A substitutional Te impurity at the S site (site 2 of 2) in Zn2Cd2S3Se (space group Fmm2) (site fraction 1/12) was studied in PBEsol, where its substitution energy equals 1.00 eV.

Within PBEsol, a substitutional Cl impurity at the C site in copper(I) tetracyanoborate (space group P-43m) (site fraction 1/16) is found to have a substitution energy of 2.55 eV.

Within MACE-MPA-0 (machine-learned potential), a substitutional As impurity at the P site in Sn3PO4F3 (space group R3) (site fraction 1/4) is found to have a substitution energy of 3.75 eV.

A substitutional Mg impurity at the Zn site (next to 4 Sc, 3 Zn and 4 Zr) in Zn2Zr3Sc2 (space group R3m) (site fraction 1/8) was studied in MACE-MPA-0 (machine-learned potential), where its substitution energy equals 0.71 eV.

Within PBEsol+D3, a substitutional Cu impurity at the Zn site (site 1 of 5) in Zn5HgSe6 (space group P1) (site fraction 1/20) (remark: doubtful: it includes the strain energy of another functional's geometry) is found to have a substitution energy of 1.64 eV.

Within r2SCAN, a substitutional Hf impurity at the Ca site (7-fold site) in calcium digermanide (space group P-3m1) (site fraction 1/12) is found to have a substitution energy of 2.31 eV.

Ge substituting for Bi (site 2 of 4) in SrLa2Bi9 (space group P4/mmm) (1 in 18) was studied in optB86b-vdW (remark: doubtful: it includes the strain energy of another functional's geometry), where its substitution energy equals 0.37 eV.

Pb substituting for Sr (10-fold site) in Sr3SiO5 (space group I4/mcm) (1 in 12) was studied in MACE-MPA-0 (machine-learned potential), where its substitution energy equals 3.94 eV.

A substitutional Zr impurity at the Ti site in Sn3TiS2Se6 (space group P3m1) (site fraction 1/4) was studied in MACE-MPA-0+D3(BJ) (machine-learned potential), where its substitution energy equals -0.87 eV.

A substitutional Pb impurity at the In site (next to 1 As and 3 P) in Ga4In2PAs5 (space group P3m1) (site fraction 1/8) was studied in HSE06 (remark: doubtful: it includes the strain energy of another functional's geometry), where its substitution energy equals 1.81 eV.

A substitutional Zr impurity at the Ti site (site 2 of 3) in Al2Ti5N3 (space group R-3m) (site fraction 1/20) was studied in r2SCAN, where its substitution energy equals 0.56 eV.

Within PET-OMAD-S (machine-learned potential), Cl substituting for Se in AgInSe2 (space group R-3m) (1 in 26) is found to have a substitution energy of -0.76 eV.

A substitutional In impurity at the Hg site (site 1 of 3) in Hg6CdSeTe6 (space group Imm2) (site fraction 1/12) was studied in PBEsol, where its substitution energy equals 0.07 eV.

Within r2SCAN, Ge substituting for Sb in In3P2Sb (space group P21) (1 in 4) (remark: doubtful) is found to have a substitution energy of 0.74 eV.

A substitutional Sn impurity at the Al site (site 1 of 2) in ordered Ga0.25Al0.75P (space group Pmm2) (site fraction 1/12) was studied in HSE06 (remark: doubtful: it includes the strain energy of another functional's geometry), where its substitution energy equals 2.57 eV.

A substitutional Ba impurity at the La site in InCu4La (space group F-43m) (site fraction 1/4) was studied in HSE06 (remark: doubtful: it includes the strain energy of another functional's geometry), where its substitution energy equals 1.67 eV.